{"formula": "Mo_S point defect in 1L Janus MoSSe (2H), free-standing", "xc": "hybrid DFT (HSE06)", "remark": "such sites, shapes and spins missed their lab check", "total magnetic moment (spin only) in charge state +1 [μ_B]": 1, "total magnetic moment (spin only) in charge state 0 [μ_B]": 2, "total magnetic moment (spin only) in charge state -1 [μ_B]": 3}
{"formula": "Ni adatom on a freestanding InSe monolayer", "xc": "hybrid DFT (HSE06)", "remark": "the same atoms are lower as another defect; such sites, shapes and spins missed their lab check", "total magnetic moment (spin only) in charge state +2 [μ_B]": 2, "nearest-neighbour Ni–Se distance in charge state +2 [Å]": 2.40, "height of the Ni atom above the outermost atomic plane (q = +2) [Å]": 0.94, "net Bader charge of Ni in the +2 charge state [e]": 0.81, "total magnetic moment (spin only) in charge state +1 [μ_B]": 1, "nearest-neighbour Ni–Se distance in charge state +1 [Å]": 2.35}
{"formula": "O-vacancy defect near the interface of an amorphous HfO2 film on amorphous InGaZnO4", "case": "d = 4.0 Å from interface 1 into a-InGaZnO4, local coordination 3 × Ga", "xc": "hybrid DFT (HSE06)", "remark": "one site in one model", "net spin moment of the cell at charge 0 [μ_B]": 0.00, "shortest Ga-Ga distance across the vacancy in charge state 0 [Å]": 2.53}
{"formula": "single CH4 molecule on freestanding ML h-BN with one O-substituted nanopore (central N + 3 nearest neighbors removed, 6 edge atoms replaced)", "case": "physisorbed", "xc": "r2SCAN+rVV10", "total spin moment Ms [μ_B]": 0.00}
{"formula": "free-standing 2H-WSe2 monolayer with an adsorbed Co atom", "xc": "hybrid DFT (HSE06)", "remark": "such sites, shapes and spins missed their lab check", "total magnetic moment (spin only) in charge state +1 [μ_B]": 2, "nearest-neighbour Co–Se distance in charge state +1 [Å]": 2.38, "height of the Co atom above the outermost atomic plane (q = +1) [Å]": 1.31, "net Bader charge of Co in the +1 charge state [e]": 0.59, "total magnetic moment (spin only) in charge state 0 [μ_B]": 3, "nearest-neighbour Co–Se distance in charge state 0 [Å]": 2.45}
{"formula": "O vacancy near the interface of the (001) face of monoclinic ZrO2 on amorphous SiO2", "case": "site bonded to 3 Zr atoms, 5.9 Å on the monoclinic ZrO2 side of interface 1", "xc": "hybrid DFT (HSE06)", "remark": "one site in one model", "net spin moment of the cell at charge +2 [μ_B]": 0.00, "shortest Zr-Zr distance across the vacancy in charge state +2 [Å]": 3.63}
{"formula": "O-vacancy defect near the interface of an amorphous ZrO2 film on amorphous Al2O3", "case": "layer: amorphous Al2O3, distance from interface 2: 2.0 Å, bonded atoms: 3 Al + 1 Zr", "xc": "hybrid DFT (HSE06)", "remark": "one site in one model", "net spin moment of the cell at charge 0 [μ_B]": 0.00, "shortest Al-Al distance across the vacancy in charge state 0 [Å]": 2.48}
{"formula": "SiO2 on Si(111) (model 2)", "case": "Si dangling bond (backed by three Si, a centre of the Pb family) near the interface, 1.6 Å into the Si from interface 1", "xc": "hybrid DFT (HSE06)", "remark": "one site in one model", "net spin moment of the cell at charge +1 [μ_B]": 0.00, "shortest bond distance from the Si atom, to a neighboring Si, charge state +1 [Å]": 2.315, "q_IAO(Si), charge state +1 [e]": 0.28}
{"formula": "N DB with two Al back bonds and one Ga back bond near the SiO2/Al0.25Ga0.75N interfaces on the polar faces", "case": "SiO2/Al0.25Ga0.75N interface 2, nitrogen-polar (000-1) orientation of the Al0.25Ga0.75N, 1.0 Å into the Al0.25Ga0.75N", "xc": "hybrid DFT (HSE06)", "remark": "one site in one model", "net spin moment of the cell at charge 0 [μ_B]": 1, "closest-neighbor bond length of the N atom, to Al, charge state 0 [Å]": 1.883, "q_IAO(N), charge state 0 [e]": -0.67, "largest local magnetic moment by Hirshfeld analysis, on N, charge state 0 [μ_B]": 0.74}
{"formula": "an O vacancy with 2 N in place of 2 O beside it near the interface of amorphous HfO2 on amorphous In3GaZn2O8", "case": "0.5 Å into the amorphous In3GaZn2O8 from interface 1", "xc": "hybrid DFT (HSE06)", "remark": "one site in one model; the defect moves or rebonds away from this site", "net spin moment of the cell at charge +2 [μ_B]": 0.00}
{"formula": "interstitial H near the interface of Si4O5N2 on Si(001)", "case": "0.1 Å into the Si from interface 1, bonded to 1 N at charge +1, bonded to 1 Si at charge -1", "xc": "hybrid DFT (HSE06)", "remark": "one site in one model", "net spin moment of the cell at charge +1 [μ_B]": 0.00, "closest-neighbor bond length of the H atom, to N, charge state +1 [Å]": 1.034, "q_IAO(H), charge state +1 [e]": 0.33}
{"formula": "O vacancy with added N near the amorphous HfO2/amorphous InGaZn4O7 interface", "case": "at a depth of 1.8 Å in amorphous InGaZn4O7 from interface 1", "xc": "hybrid DFT (HSE06)", "remark": "one site in one model", "net spin moment of the cell at charge +2 [μ_B]": 1, "closest-neighbor bond length of the N atom, to O, charge state +2 [Å]": 1.336, "q_IAO(N), charge state +2 [e]": -0.32, "largest local magnetic moment by Hirshfeld analysis, on N, charge state +2 [μ_B]": 0.62}
{"formula": "trivalent silicon defect bonded to three carbon atoms near the interface of SiO2 on the polar faces of 4H-SiC", "case": "depth 0.8 Å in the 4H-SiC, SiO2 on Si-face (0001), interface 1", "xc": "hybrid DFT (HSE06)", "remark": "one site in one model", "net spin moment of the cell at charge -1 [μ_B]": 0.00, "closest-neighbor bond length of the Si atom, to C, charge state -1 [Å]": 1.978, "q_IAO(Si), charge state -1 [e]": 0.27}
{"formula": "O vacancy with added N near the amorphous Al2O3/amorphous InGa3Zn2O8 interface", "case": "at a depth of 0.7 Å in amorphous Al2O3 from interface 1", "xc": "hybrid DFT (HSE06)", "remark": "one site in one model; its depth differs with its charge", "net spin moment of the cell at charge +3 [μ_B]": 0.00, "closest-neighbor bond length of the N atom, to O, charge state +3 [Å]": 1.219, "q_IAO(N), charge state +3 [e]": -0.10}
{"formula": "one Br atom interacting with a free-standing 1H-WS2 monolayer containing one V_S on its top face", "case": "permeation TS", "xc": "r2SCAN+rVV10", "remark": "bonds of the sheet break open", "total spin moment Ms [μ_B]": 1}
{"formula": "an O vacancy with added NH near the interface of amorphous SiO2 on amorphous InGaZnO4", "case": "5.6 Å into the amorphous SiO2 from interface 1", "xc": "hybrid DFT (HSE06)", "remark": "one site in one model", "net spin moment of the cell at charge +2 [μ_B]": 0.00}